Computed values

| compound | symmetry | case | method | remark | result |
|---|---|---|---|---|---|
| In4N2PAs | #156 | neutral In vacancy (next to 3 N), calculated in a cell of 32 atoms | PBEsol | - | N(E) within ~0.4 eV of E_F 0.303 states/eV per atom |
| ScCu4P2 | P42/mnm | neutral Cu-on-Sc antisite, 28-atom cell | r2SCAN+D3(BJ)-ATM | - | N(E) within ~0.4 eV of E_F 0.246 states/eV per atom |
| HfZr5N5 | P-1 | Mo substituting for Zr (site 3 of 3), 1 in 15 | PBEsol | - | N(E) within ~0.4 eV of E_F 0.384 states/eV per atom |
| TiHfS2Se2 | #6 | neutral Se antisite on the S site (next to 2 Hf and 1 Ti), calculated in a cell of 24 atoms | rev-vdW-DF2 | - | N(E) within ~0.4 eV of E_F 0.235 states/eV per atom |
| PtCaAs | #109 | - | LDA | - | N(E) within ~0.4 eV of E_F 0.415 states/eV per atom |
| Al2CuCo3 | #99 | neutral Al vacancy (next to 4 Al, 9 Co and 1 Cu), calculated in a cell of 24 atoms | HSE06 | - | N(E) within ~0.4 eV of E_F 0.256 states/eV per atom; spin polarization near E_F -9.30 %; total magnetic moment per cell 20.59 μ_B; largest local spin magnetic moment μ_spin 1.967 μ_B |
| Pd2AgB | R3m | - | BEEF-vdW | - | N(E) within ~0.4 eV of E_F 0.231 states/eV per atom |
| Mo4AlS8 | F-43m | W substituting for Mo, 1 in 8 | PBEsol | - | N(E) within ~0.4 eV of E_F 0.518 states/eV per atom; spin polarization near E_F -3.61 %; total magnetic moment per cell 0.732 μ_B; largest local spin magnetic moment μ_spin 0.079 μ_B |
| Nb3Ta3Hf2C8 | #12 | N replacing C (next to 1 Hf, 2 Nb and 3 Ta), dopant: N, 12.5% | HSE12 | - | N(E) within ~0.4 eV of E_F 0.218 states/eV per atom |
| Pt2TaS2Se4 | #8 | neutral S antisite on the Se site (site 3 of 4), calculated in a cell of 27 atoms | r2SCAN+D3(BJ) | - | N(E) within ~0.4 eV of E_F 0.312 states/eV per atom |
| YNi4Sn6 | I-42m | - | r2SCAN+rVV10 | - | N(E) within ~0.4 eV of E_F 0.515 states/eV per atom |
| Rh5In6 | Immm | Pb substituting for In (12-fold site), 16.7% Pb | PBEsol | - | N(E) within ~0.4 eV of E_F 0.488 states/eV per atom |
| CuPd3Ba8 | #166 | Li replacing Pd, on 1 of 6 sublattice sites | PBEsol | - | N(E) within ~0.4 eV of E_F 0.852 states/eV per atom |
| VW3S7Se | #156 | Te replacing Se, on 1 of 4 sublattice sites | HSE06+D3(BJ) | - | N(E) within ~0.4 eV of E_F 0.061 states/eV per atom; spin polarization near E_F 17.05 %; total magnetic moment per cell 4.172 μ_B; largest local spin magnetic moment μ_spin 1.135 μ_B |
| GaRu2Y5 | #69 | In replacing Ga, on 1 of 4 sublattice sites | r2SCAN+rVV10 | - | N(E) within ~0.4 eV of E_F 0.712 states/eV per atom |
| InRh2Mn | #123 | neutral Rh antisite on the In site, biaxially strained by -1% in the (001) plane, cell of 32 atoms | r²SCAN | - | N(E) within ~0.4 eV of E_F 0.709 states/eV per atom; spin polarization near E_F 38.66 %; total magnetic moment per cell 36.68 μ_B; largest local spin magnetic moment μ_spin 3.958 μ_B |
| 1T-NbTe2 | #164 | Bi replacing Te, dopant: Bi, 25% | optB86b-vdW | - | N(E) within ~0.4 eV of E_F 0.691 states/eV per atom |
| TiHf3Se4Te4 | #156 | neutral Ti antisite on the Te site (site 2 of 4), calculated in a cell of 36 atoms | rVV10 | - | N(E) within ~0.4 eV of E_F 0.525 states/eV per atom |
| Zn4Ag5Au2 | #12 | Ga replacing Zn (next to 7 Ag, 2 Au and 3 Zn), on 1 of 12 sublattice sites | optB88-vdW | - | N(E) within ~0.4 eV of E_F 0.227 states/eV per atom |
| NbW3Se5Te3 | Cm | - | HSE06 | - | N(E) within ~0.4 eV of E_F 0.322 states/eV per atom |
| Ni3MnSe4 | #215 | - | GAM | doubtful: the average over energy may be far from the value at the Fermi level itself, and can even change the other way | N(E) within ~0.4 eV of E_F 0.738 states/eV per atom |
| NiTi3 | #223 | Zn replacing Ni, on 1 of 8 sublattice sites | PBEsol | - | N(E) within ~0.4 eV of E_F 1.280 states/eV per atom |
| NdMg2Si2 | #123 | - | HSE06 | - | N(E) within ~0.4 eV of E_F 0.283 states/eV per atom; spin polarization near E_F 6.47 %; largest local spin magnetic moment μ_spin 3.045 μ_B |
| A15 SnMo3 | #223 | Ir replacing Sn, on 1 of 8 sublattice sites | PBEsol | - | N(E) within ~0.4 eV of E_F 0.619 states/eV per atom |